Computed values

| Crystal | Space group | Functional | Bulk elastic modulus [GPa] |
|---|---|---|---|
| ZrTi2Co | Cmcm | r2SCAN meta-GGA | 126 |
| TiNbSbO<sub>6</sub> | No. 14 | r2SCAN meta-GGA | 114 |
| Ti<sub>2</sub>Ag | No. 139 | GGA-PBEsol | 125 |
| Ta<sub>11</sub>MoSi<sub>24</sub> | No. 5 | r2SCAN meta-GGA | 198 |
| pyrite-type platinum dibismuthide | - | r²SCAN+rVV10 | 98 |
| Ce4OsIr | C2/c | r²SCAN+rVV10 | 46 |
| HfSiO4 | I41/amd | r2SCAN meta-GGA | 237 |
| potassium perruthenate | No. 88 | r2SCAN meta-GGA | 26 |
| Ca<sub>3</sub>Cu<sub>4</sub>Ge<sub>4</sub> | No. 71 | r²SCAN+rVV10 | 82 |
| CaPtSi<sub>2</sub> | No. 63 | r2SCAN meta-GGA | 107 |
| TaBeGa | Imma | r2SCAN meta-GGA | 182 |
| BaPo | Fm-3m | r2SCAN meta-GGA | 28 |